Simulation summary

crystal, system, theory, remark, energy barrier to migrate 10 Å from the most stable site [eV]
borosilicate glass (4 B : 15 Si) with a single Ag interstitial, "q = +1 e, averaged over the simulation cells", r2SCAN+rVV10 on r2SCAN geometries, not checked against measurements; the glass is a bond-switching model, 0.44
added La atom in a-ZrO2, "q = +3 e, averaged over the simulation cells", r2SCAN+rVV10 on r2SCAN geometries, not checked against measurements; a learned potential made the glass; a lower path may be missing, 6.05
isolated Co atom dissolved in a-SiOₓ of composition x = 1.5, "q = +1 e, averaged over the simulation cells", PBEsol on r2SCAN geometries, not checked against measurements; the glass is a bond-switching model, 1.81
added Ir atom in a-La2Hf2O7, "q = +1 e, averaged over the simulation cells", DD-PBE0 on r2SCAN geometries, not checked against measurements; a learned potential made the glass; a lower path may be missing, 2.76
iridium interstitial in amorphous SiBCN with 8% hydrogen, "q = 0 e, averaged over the simulation cells", r²SCAN, "not checked against measurements; the glass is a bond-switching model; the guest binds to a flaw of the glass in some cells; charge or spin leaves the guest in some cells; an electronic state is unsure; may be too low, as a lower state was found; a lower path may be missing", 4.89
isolated La atom dissolved in a-SiOₓ of composition x = 1.75, "q = +1 e, averaged over the simulation cells", PBEsol on r2SCAN geometries, not checked against measurements; the glass is a bond-switching model; a lower path may be missing, 2.71
isolated Mo atom dissolved in a-SiOₓ of composition x = 1.75, "q = +1 e, averaged over the simulation cells", r2SCAN+rVV10 on r2SCAN geometries, not checked against measurements; the glass is a bond-switching model, 1.19
an extra Pb atom in hydrogenated amorphous silicon nitride (SiN:H) with 20% H, "charge 0, mean over cells", r2SCAN+rVV10 on r2SCAN geometries, not checked against measurements; the glass is a bond-switching model; a saddle is unconfirmed; the guest binds to a flaw of the glass in some cells; a lower path may be missing, 3.43